Calculations on a Zn atom (bonded to 4 O; 3.93 Å from the defect) at two interstitial H from a split H2 (charge 0; as one H on metal and a hydroxyl; the metals nearest to either H are Zn at 1.6 Å, Zn at 1.7 Å, Zn at 2.5 Å, Zn at 2.5 Å and In at 2.7 Å) in a-In-Zn-O (cation ratio In:Zn = 1:3) with HSE06 on r2SCAN geometries (remark: such values missed their lab check; a learned potential made the glass; includes a lasting rearrangement of the glass) yield a C_Q(⁶⁷Zn) of -16.6 MHz. With PBEsol on HSE06 geometries, we obtain for the (La(Zr)–Ge(Zr)) defect complex in monoclinic ZrO2 (charge 0, spin 1/2, about C1 symmetry, nucleus: La with 7 O at 2.24 to 2.52 Å, part of the defect, 4.46 Å from the atom with the most spin) (remark: a lower, rearranged state exists) a spin-up minus spin-down electron count in the atom's Voronoi cell of 0.012 electrons. With harmonic transition-state theory on RPBE//rev-vdW-DF2, we obtain for the reaction Ru(C6H6)(chd)* → Ru(C6H6)* + chd* on Ru(10-15) precovered with 5.9 O per nm² (1.69 nm² cell, chd: 1,3-cyclohexadiene) (remark: the layer rearranges into a higher form than its reference, and a lower one may exist; an adsorbate's ring lies on the surface, and has nearly left its metal; the barrier may be far too high, as the path may not begin at the reactant's lowest pose; the search may have missed a lower arrangement of the layer; no saddle was found on the path; may be too fast, as any rise to the separated fragments isn't counted) a 200 °C forward rate constant, log10(k/s⁻¹) of 12.7, a 300 °C forward rate constant, log10(k/s⁻¹) of 13.1 and a 400 °C forward rate constant, log10(k/s⁻¹) of 13.1. Calculations on bromine trapped by the cobalt vacancy in CoSi (No. 198) (Br adjacent to 7 Si and 6 Co, including the cost of creating the Co vacancy, relative to gas-phase Br2 and pure cobalt) with r²SCAN (remark: not checked against measurements) yield a solution energy without ZPE correction of 8.26 eV and a heat of solution with zero-point correction of 8.28 eV. With PBEsol (partly with r2SCAN force constants) + T-matrix and Boltzmann transport, we obtain for Cr on Al's site in alpha-Al2O3 (R-3c) (charge -1, 4 unpaired electrons, no free-carrier scattering, averaged over directions) (remark: the same calculation in r2SCAN missed its lab check on dopants that give free carriers; the defect's scattering is probably a little low; leaves out scattering by the defect's spin or reorientation; sensitive to a small gap between the defect's levels) a lattice thermal conductivity (LTC) with 1 × 10^17 defects/cm^3 at T = 300 K of 36.5 W/m·K, a lattice thermal conductivity at 300 K for a defect concentration of 1 × 10¹⁸ cm⁻³ of 36.3 W/m·K, a kL (300 K, defect conc. 1e19 cm⁻³) of 35.3 W/m·K, a lattice thermal conductivity κL (300 K, 1e20 defects/cm³) of 29.0 W/m·K and a kL (300 K, defect conc. 1e21 cm⁻³) of 15.7 W/m·K. With HISS, we obtain for the Se_N substitutional at an N dangling-bond site with two Ga and one Al neighbour, near a Si3N4/polar-face Al0.25Ga0.75N interface (1.1 Å inside Al0.25Ga0.75N from interface 2, Si3N4/Al0.25Ga0.75N on the (000-1) N face) (remark: one site in one model; shallow levels aren't counted; includes a wider rearrangement of the stack; the carrier is trapped on other atoms nearby) a stable charge state q at EF = EV (Al0.25Ga0.75N) of 0.00 e and a stable defect charge state at EF = EC of Al0.25Ga0.75N of -2 e. With r2SCAN ΔSCF on r2SCAN+rVV10 geometries, we obtain for a surface Ta atom (bonded to 10 Ta, and to O of the adsorbate; 0.2 Å above the adsorbate-free surface's top heavy atom; one of 2 alike) beside intact adsorbed acetylacetone (enol) on adsorbate-free Ta(110) (areal coverage of 0.81 per square nanometer) (remark: its lab check passed, but had no case like this) a binding energy of the Ta 4f7/2 photoemission line (zero at the Fermi level, calibrated using one measured line) of 22.28 eV, a Ta 4f7/2 relative binding energy (substrate line set to zero) of 0.71 eV, an initial-state contribution to the Ta 4f7/2 core-level shift relative to the substrate peak of 0.82 eV and a Ta 4f7/2 core-level shift from the substrate line (final-state part only) of -0.11 eV. With ωB97M-V/SMD//B3LYP-D4, we obtain for the first activated complex formed as H3PO4 splits the niobium–oxygen bond of NbO(OH)2-ONbO(OH)2 (a cluster mimicking Nb2O5) in aqueous solution (3 further explicit waters, etchant at 1 mol/L, a path on which the metal first binds the new group; at this point: Nb-O forms) a bond order (Wiberg) of the Nb–O linkage to the departing fragment of 0.72 and a WBI of the forming Nb–O bond of 0.07. Calculations on Mo(CH2CHCHCH2)3* → Mo(CH2CHCHCH2)2(CH2CHCHCH)* + H* on Mo(110) precovered with 9.1 NH/nm² (in-plane cell area 1.75 nm²) with RPBE//rev-vdW-DF2 (remark: the layer has a lower arrangement that the search missed; the barrier may be too low, as DFT didn't follow the whole path; it binds differently on the clean surface) yield a ΔETS relative to the clean surface (gas-phase reference for both) of 5.13 eV. Calculations on an O vacancy–N complex in the interface region of Al2O3 on the Ga-terminated (001) surface of GaAs (0.1 Å into the amorphous Al2O3 from interface 1, the upper cation-terminated (001) face of GaAs against Al2O3) with TASK (remark: one site in one model; the same calculation in HSE06 missed its lab check) yield an E(0/-1) − EV, with EV of GaAs of 0.00 eV. Calculations on a superlattice of alternating (110) layers of rock-salt MgO and ZnO (period of 1 + 1 cation planes, relaxed to zero stress, P4/mmm symmetry, axes apc ≤ bpc) with r2SCAN+rVV10 (remark: not checked against measurements) yield a unit-cell dimension a of 4.229 Å, a unit cell parameter b of 4.229 Å, a unit cell parameter c of 4.223 Å and a cell volume divided by the number of formula units of 18.88 Å3. Calculations on an unsupported (-111) nanosheet comprising 6 cationic layers of m-ZrO2 (P21/c) (2 H2O on each face, 2 Y_Zr + 1 V_O per 44 Å² cell, dopants mid-film) with r2SCAN+rVV10 (remark: not checked against measurements) yield a mean change on doping in the bond vectors of cation layer 1, counted from the surface, mean of both faces of 0.07 Å, a mean change on doping in the bond vectors of cation layer 2, counted from the surface, mean of both faces of 0.12 Å and a mean change on doping in the bond vectors of cation layer 3, counted from the surface, mean of both faces of 0.27 Å. With r2SCAN+rVV10 on r2SCAN geometries, we obtain for the recoil ejection of AlBr2 from the surface of initially clean Al(111) surface with Br at a coverage of 7.3 × 10¹⁴ cm⁻² (AlBr2 launched as a whole along the outward normal, its Al having 2 bonds to surface Br and lying 1.27 Å below the outermost atom, 0.83 nm² surface cell, T = 0 K) (remark: the same calculation in r2SCAN missed its lab check on differences between elements' cohesive energies) an energy cost of removing a neutral AlBr2 group with both fragment and surface held rigid of 3.39 eV. Calculations on a C dangling bond (backed by three C, a C on a Si site of the top layer) with added CH3 near the interface of SiO2 on the polar faces of 4H-SiC (model 4) (1.1 Å into the 4H-SiC from interface 1, the Si face, (0001), of 4H-SiC against SiO2) with HISS (remark: one site in one model; shallow levels aren't counted; a lower structure may be missing; its depth differs with its charge) yield a charge state stable throughout the bandgap of 4H-SiC of 0.00 e. Calculations on a Si dangling-bond defect with one Si–O and two Si–Si back bonds near the interface of the HfO2/nitrided SiO2 bilayer on (001)-oriented Si (0.4 Å into the Si from interface 4, the lower (001) face of Si against SiO2, total charge 0, reaction: Si• + H2 → Si-H + H) with LC-ωPBE (remark: one path at one site in one model; the same calculation in HSE06 missed its lab check) yield an E(separated products) − E(separated reactants) of 0.77 eV. With HISS, we obtain for P on Si's site in Si2N2O (Cmc21) (net spin 1 μB at charge -2 and 0 μB at charge -3, in a metastable form at charge -2) (remark: it has rearranged away from the named sites; one charge is never the lowest (negative U); such values missed their lab check) an emission linewidth at 0 K for hole capture by the -3 charge state of 0.57 eV. Calculations on Mg_6/InP(110) (clean surface) (lowest-energy isomer identified, without surface reaction) with rev-vdW-DF2 (remark: the same calculation in r2SCAN+rVV10 missed its lab check; the intact adatom is only metastable; a larger cell may hold a lower, longer shape; the flat form isn't level) yield an average adatom–adatom binding energy per atom of the cluster, isolated-adatom reference (positive = attractive) of -0.05 eV and an energy to remove one atom from the cluster as an isolated adatom of 0.16 eV. Calculations on the (F(O)–Ag(Zn)) defect complex in wurtzite ZnO (No. 186) (charge +1, spin 1/2, about Cs symmetry, nucleus: F with 3 Zn at 2.08 to 2.11 Å, part of the defect, 2.58 Å from the atom with the most spin) with HSE (remark: in a test radical the isotropic part was over 25% off the all-electron value) yield an isotropic ¹⁹F hyperfine coupling constant of -15.4 MHz and a ¹⁹F axial hyperfine parameter (A∥ − a_iso)/2 of 2.36 MHz. Calculations on the etch step (*O)3Si(NH2) + HCl(g) → (*O)2SiCl(NH2) + *OH (HCl breaking the Si-O back bond) on NH2-terminated α-cristobalite SiO2(101) at 4.9 NH2 nm⁻² (simulation cell of 1.63 nm²) with HSE06-D3(BJ)//r2SCAN+rVV10 with a CCSD(T) cluster correction (remark: r2SCAN+rVV10 missed its lab check on barriers; a higher saddle may lie on the way; the surface is metastable, as it has a lower form) yield a ΔE‡ measured from the separated reactants of 1.25 eV and an Ea (reverse) of 0.37 eV. Calculations on the aqueous cleavage of the Si-N bond of Si(SiH3)3-NHSiH3 (a cluster model of silicon-rich nitride) by water (associative route in pure H₂O, 3 explicit waters in addition to the reactants) with ωB97M-V/C-PCM//B3LYP-D4 (remark: this method missed its lab check; in ωB97M-V/SMD it lies below a neighboring minimum, so is no barrier from that side) yield a free energy of TS1 with respect to the isolated reactants at 25 °C (Si–O formation with 2 H transfers) of 111.4 kJ/mol and a ΔG(TS2, Si–N cleavage + H transfer) vs. separated reactants at 25 °C of 104.8 kJ/mol. Calculations on the reaction O-H* + GaMe3 → O-GaMe2* + CH4 (first ligand exchange) on hydroxylated anatase TiO2(001) with 4.7 terminal OH/nm² (A = 1.28 nm² per surface cell) with r2SCAN+rVV10 yield a difference in zero-point energy between the transition state and the adsorbed state of -0.10 eV, a ZPE contribution to the saddle-point energy relative to the separated reactants of -0.04 eV, a change in zero-point energy on adsorption, before reaction of 0.06 eV and a difference in zero-point energy between the separated products and the separated reactants (products minus reactants) of 0.04 eV. Calculations on one Cu atom adsorbed on the Pt(111) slab with an applied equibiaxial tensile strain of 1.5% with transition-state theory on PBEsol (remark: not checked against measurements) yield an adatom hop rate per path along the easy diffusion direction at 25 °C of 1e+09 s⁻¹, an adatom hop rate per path along the easy diffusion direction at 100 °C of 4.9e+09 s⁻¹, an adatom hop rate per path along the easy diffusion direction at 250 °C of 2.9e+10 s⁻¹ and an adatom hop rate per path along the easy diffusion direction at 400 °C of 8e+10 s⁻¹. Calculations on the etch step HCl(g) → Cl (on 3 Pd) + H (on 3 Pd) (HCl breaking its H-Cl bond) on clean (111) surface of palladium (surface area of 1.05 nm² per cell) with r2SCAN+rVV10 (remark: not checked against measurements; r2SCAN+rVV10's magnetism here may be an artefact) yield an E_ads before reaction (negative = bound) of -0.51 eV and a ΔE_rxn (separated reactants → product) of -1.62 eV. Calculations on a Ga atom (bonded to 4 O; to 5 O without the defect; 2.94 Å from the defect) at an O vacancy (charge +2; the missing O was bonded to 1 In and 2 Ga; nearest metals Ga at 1.7 Å, Ga at 1.8 Å, In at 2.1 Å, Ga at 2.9 Å and Ga at 3.2 Å) in a-In-Ga-O (cation ratio In:Ga = 1:1) with r²SCAN (remark: such values missed their lab check; a learned potential made the glass; includes a lasting rearrangement of the glass) yield a C_Q(⁷¹Ga) of 15.2 MHz and a η (EFG) of 0.38.